Calculated properties

reaction of Zr(N(CH3)2)4 with BH3 in the gas phase to give ZrH(N(CH3)2)3 and BH2N(CH3)2
functional: ωB97X-D3(BJ)
Zr-N distance (reacting bond in the first reactant): 2.05 Å
Zr-N Mayer bond order (reacting bond in the first reactant): 0.90
Hirshfeld charge on the Zr in the first reactant: 0.67 e
B-H distance (reacting bond in the second reactant): 1.20 Å
B-H Mayer bond order (reacting bond in the second reactant): 0.98
Hirshfeld charge on the B in the second reactant: 0.18 e